a Ge dangling bond (backed by three Ge) near the interface of GeO2 on Ge(001), 1.5 Å into the Ge from interface 2, total charge 0, reaction: Ge-H + H′2 → Ge-H′ + HH′ by DFT-HSE06 (remark: one path at one site in one model; not checked against measurements) -> reactant-state energy measured from the neutral passivated site and a gas-phase H$_2$ molecule at infinite separation 0.31 eV, final-state energy relative to the isolated neutral passivated site and gas-phase H$_2$ 0.32 eV
an As dangling bond (backed by two Ga and one In) near the interface of Al2O3 on In0.5Ga0.5As(110), 1.0 Å into the In0.5Ga0.5As from interface 1, the upper (110) face of In0.5Ga0.5As against Al2O3, total charge 0, reaction: As• + H2O → As-OH + H by RPBE (remark: one path at one site in one model; the released atom ends up bonded, not free; an end point may not be fully relaxed; more than one step, with one saddle converged; the path dips below its start; not checked against measurements) -> forward energy barrier 1.06 eV
AlI* on Al/Cu-terminated η2-CuAl(001), Miller indices in the b < c < a setting by RPBE//rev-vdW-DF2 (remark: the same calculation in rev-vdW-DF2 missed its lab check on binding energies) -> harmonic-oscillator adsorption free energy at 10 Pa, 200 °C -0.36 eV, harmonic-oscillator adsorption free energy at 10 Pa, 300 °C -0.11 eV, harmonic-oscillator adsorption free energy at 10 Pa, 400 °C 0.13 eV
molybdenum phosphide [P-6m2, #187], vacancy-mediated migration of Pt, substitutional on the Mo site, paired with V_Mo by optB86b-vdW on r2SCAN geometries (remark: not checked against measurements; a structure wasn't relaxed in its final electronic state) -> vacancy–solute binding energy, positive for attraction 0.24 eV
added Ir atom in a-Zr$_2$Al$_2$O$_7$, q = +1 e, averaged over the simulation cells by PBEsol on r2SCAN geometries (remark: not checked against measurements; a learned potential made the glass; a lower path may be missing) -> effective migration barrier over 10 Å, measured from the lowest site 3.79 eV
Ru(10-10) surface carrying 4.4 adsorbed nitrogen atoms per nm², with no termination before adsorption, simulation cell with a 0.92 nm² cross-section parallel to the surface by r2SCAN+rVV10 (remark: r2SCAN+rVV10's magnetism here may be an artefact; this method missed its lab check on level shifts) -> electron work function 5.46 eV, change in surface work function compared with the surface before modification 0.59 eV
3C-silicon carbide, substitutional Na impurity at the C site, q = +2, S = 1/2, Na displaced from the lattice site by DFT-HSE06 (remark: its small supercell probably lowers the symmetry; from a small supercell, whose images affect the defect strongly; rough, as an atom is too loosely held to be harmonic) -> Na–Si bond-stretching force constant k (2 closest Si among the neighbours of Na and of its original site) 8.7 eV/Å², longitudinal spring constant between sodium and its 3rd through 4th nearest silicon atoms among the neighbors of its relaxed and initial positions 4.2 eV/Å²
gaseous GeCl2(hfac), name: dichloro(hexafluoroacetylacetonato)germanium by ωB97M-V//ωB97X-D3(BJ) (remark: not checked against measurements) -> adiabatic ionization energy (AIE) 7.42 eV
uncovered (110) face of tantalum, surface Ta atom (bonded to 10 Ta, and to C of the adsorbate; level with the adsorbate-free surface's top heavy atom; one of 3 alike) beside intact adsorbed aniline, θ = 0.81 nm⁻² by r2SCAN on r2SCAN+rVV10 geometries -> Bader charge on Ta in the ground state 0.04 e, Bader charge on Ta in the core-hole state, including the charge of the hole -0.66 e
scandium and phosphorus co-doped HfO$_2$, monoclinic P21/c polymorph, 6.25% and 6.25% of cation sites respectively, 0 GPa, Hf$_{28}$Sc$_2$P$_2$O$_{64}$ quasirandom supercell, single configuration by DFT (LDA) -> mean static dielectric constant at fixed strain 16.8, smallest principal component of the clamped static dielectric tensor 14.2, intermediate principal value of the clamped static dielectric tensor 16.5, largest principal static ε$_r$ at constant strain 19.6
Ge(100)-(2×1), with one OH and one H on each dimer, and every OH on the same side of the row, surface O atom (bonded to Ge, and to Hf of the adsorbate; 0.1 Å above the adsorbate-free surface's top heavy atom) beside reacted HfCp(NMe2)3 (turned into C11H24HfN3 (with H from the slab, on O)), coverage 0.78 per nm² by r2SCAN+rVV10 (remark: other products may be lower) -> O–Ge bond length 1.76 Å, O–Hf(ads) bond length 1.97 Å
alpha-quartz germanium dioxide, N–N defect pair (N$_\text{O}$–N$_\text{O}$), charge-state-specific ground-state geometry by DD-r2SCAN (remark: not checked against measurements) -> lowest eigenvalue of the elastic dipole tensor in charge state 0 (positive for lattice expansion) -13.5 eV, middle principal value of the elastic dipole tensor P$_{ij}$ at q = 0 (positive = expands the crystal) -3.7 eV, maximum eigenvalue of the elastic dipole tensor P$_{ij}$ for q = 0 (positive = expansive) 4.0 eV